{"compound": "amorphous SiO2 film surface with an areal OH density of 4.1/nm²", "system": "reaction [C2H2N3]* + Hf(NMe2)4 → NMe2* + [C2H2N3]Hf(NMe2)3 (Hf(NMe2)4 = tetrakis(dimethylamido)hafnium) at a full inhibitor layer of 1,2,4-triazole (bound by triazole + OH* → C2H2N3* + H2O; 3.4 per nm²), surface cell area 1.45 nm², p = 10 Pa", "method": "transition-state theory on HSE06-D3(BJ)//r2SCAN+rVV10", "remark": "not checked against measurements; from a constrained structure, not a true saddle; one patch of a glass that a learned potential made; the slab has a lower form; with estimated vibrations", "Arrhenius activation energy referenced to the adsorbed state at 250 °C [eV]": 0.94, "decadic logarithm of the rate coefficient in s⁻¹ for reaction out of the adsorbed state at 250 °C": 4.0, "decadic logarithm of the reverse reaction rate constant, k in s⁻¹, at 250 °C": -3.6, "log10 of the reaction probability at 250 °C": -9.0}
{"compound": "non-crystalline HfO2 with an areal fluorine density of 6.7 atoms nm⁻²", "system": "reaction MoF6 → MoF5* + F* (with one of the surface's O pulled off it and onto the Mo in the product's settled form), surface cell area 1.19 nm², p = 10 Pa", "method": "transition-state theory on HSE06-D3(BJ)//r2SCAN+rVV10", "remark": "r2SCAN+rVV10 missed its lab check on sticking probabilities; includes a rearrangement of the surface; one patch of a glass that a learned potential made; the slab has a lower form", "Arrhenius activation energy referenced to the adsorbed state at 250 °C [eV]": 0.07, "decadic logarithm of the rate coefficient in s⁻¹ for reaction out of the adsorbed state at 250 °C": 12.5, "log10 of the site-normalized forward reaction rate in s⁻¹ at 250 °C, treating the reaction as irreversible": 4.2}
{"compound": "bare ruthenium(0001)", "system": "reaction Ru(EtCp)2 → C14H17Ru* + H* (by C-H scission; Ru(EtCp)2 = bis(ethylcyclopentadienyl)ruthenium) at a full inhibitor layer of trichloro(propyl)silane (bound by Si(nPr)Cl3 → SiC3H7Cl* + 2 Cl*; 1.3 per nm²), less one molecule per cell,, surface cell area 1.57 nm², p = 10 Pa", "method": "transition-state theory on rev-vdW-DF2//r2SCAN+rVV10", "remark": "not checked against measurements; with estimated vibrations", "Arrhenius activation energy referenced to the adsorbed state at 250 °C [eV]": 0.37, "decadic logarithm of the rate coefficient in s⁻¹ for reaction out of the adsorbed state at 250 °C": 9.5, "decadic logarithm of the reverse reaction rate constant, k in s⁻¹, at 250 °C": 7.0, "log10 of the reaction probability at 250 °C": 0.0}
{"compound": "amorphous Si3N4 surface with 4.3 NH2 nm⁻² and 4.3 NH nm⁻²", "system": "reaction N-H* + MoCl5 → N-MoCl4* + HCl at a full inhibitor layer of methanesulfonic acid (bound by MeSO3H + NH2* → CH3SO3* + NH3; 3.4 per nm²), surface cell area 1.16 nm², p = 10 Pa", "method": "transition-state theory on optB88-vdW//r2SCAN+rVV10", "remark": "not checked against measurements; an unconfirmed saddle; its edge-sharing tetrahedra may be unusually reactive; one patch of a glass that a learned potential made; the slab has a lower form; with estimated vibrations", "Arrhenius activation energy referenced to the adsorbed state at 400 °C [eV]": 2.17, "decadic logarithm of the rate coefficient in s⁻¹ for reaction out of the adsorbed state at 400 °C": -3.0, "decadic logarithm of the reverse reaction rate constant, k in s⁻¹, at 400 °C": -0.5, "log10 of the reaction probability at 400 °C": -15.8}
{"compound": "bare TiN(100)", "system": "reaction MoOCl4 → MoOCl3* + Cl* at a full inhibitor layer of ethanol (bound by EtOH → C2H5O* + ½ H2; 6.7 per nm²), 1.78 nm² cell, gas at 10 Pa", "method": "transition-state theory on optB88-vdW//r2SCAN+rVV10", "remark": "not checked against measurements; each molecule is taken to wait as the bound ion; the adsorbed precursor is ionized, so this holds only at about one per cell; with estimated vibrations", "Arrhenius activation energy referenced to the adsorbed state at 400 °C [eV]": 0.85, "decadic logarithm of the rate coefficient in s⁻¹ for reaction out of the adsorbed state at 400 °C": 4.5, "log10 of the site-normalized forward reaction rate in s⁻¹ at 400 °C, treating the reaction as irreversible": 3.4}
{"compound": "bare W(110)", "system": "reaction [C4H3N]H* + HfCp(NMe2)3 → [C4H3N]Hf(C5H5)(NMe2)2* + HNMe2 (HfCp(NMe2)3 = (cyclopentadienyl)tris(dimethylamido)hafnium) at a full inhibitor layer of pyrrole (bound by pyrrole → C4H4N* + ½ H2; 4.7 per nm²), less one molecule per cell,, 1.48 nm² cell, gas at 10 Pa", "method": "transition-state theory on r2SCAN+rVV10", "remark": "not checked against measurements; from a constrained structure, not a true saddle; with estimated vibrations", "Arrhenius activation energy referenced to the adsorbed state at 250 °C [eV]": 0.60, "log10 of the pre-exponential factor for the reaction from the adsorbed state in s⁻¹ at 250 °C": 8.2, "decadic logarithm of the rate coefficient in s⁻¹ for reaction out of the adsorbed state at 250 °C": 2.4, "decadic logarithm of the reverse reaction rate constant, k in s⁻¹, at 250 °C": 9.7, "log10 of the reaction probability at 250 °C": -6.3}
{"compound": "adsorbate-free Ge(100) with p(2×2) dimer buckling", "system": "reaction SiHCl3 → SiHCl2* + Cl*, surface cell area 1.28 nm², p = 10 Pa", "method": "transition-state theory on r2SCAN+rVV10", "remark": "this method missed its lab check on sticking probabilities; a lower path may exist", "Arrhenius activation energy referenced to the adsorbed state at 250 °C [eV]": 0.44, "log10 of the pre-exponential factor for the reaction from the adsorbed state in s⁻¹ at 250 °C": 12.1, "decadic logarithm of the rate coefficient in s⁻¹ for reaction out of the adsorbed state at 250 °C": 7.9, "decadic logarithm of the reverse reaction rate constant, k in s⁻¹, at 250 °C": -3.3, "log10 of the site-normalized forward reaction rate in s⁻¹ at 250 °C, treating the reaction as irreversible": -0.2}
{"compound": "amorphous Al2O3 with 7.2 OH per nm²", "system": "reaction O-H* + MoO2Cl2 → O-MoO2Cl* + HCl at a full inhibitor layer of pivalic acid (bound by tBuCOOH + OH* → C5H9O2* + H2O; 3.6 per nm²), 1.11 nm² cell, gas at 10 Pa", "method": "transition-state theory on r2SCAN+rVV10", "remark": "not checked against measurements; a higher saddle may lie on the way; from a constrained structure, not a true saddle; one patch of a glass that a learned potential made; the slab has a lower form; the true top may be higher; with estimated vibrations", "Arrhenius activation energy referenced to the adsorbed state at 400 °C [eV]": 2.60, "log10 of the pre-exponential factor for the reaction from the adsorbed state in s⁻¹ at 400 °C": 12.4, "decadic logarithm of the rate coefficient in s⁻¹ for reaction out of the adsorbed state at 400 °C": -7.1, "log10 of the reaction probability at 400 °C": -22.2}